Calculated properties

lanthanum molybdenum oxide (La₆MoO₁₂) in R3̄ / hybrid DFT (HSE06) / calculated maximum gap around the Fermi energy 3.919 eV / calculated HOMO-LUMO gap 3.919 eV